DFT results

Q: What does HSE06 give for Au3 Bi1 In3 Sb2 (P3m1) (remark: doubtful)?
A: The average DOS within approximately ±0.2 eV of the Fermi level is 0.337 states/eV per atom.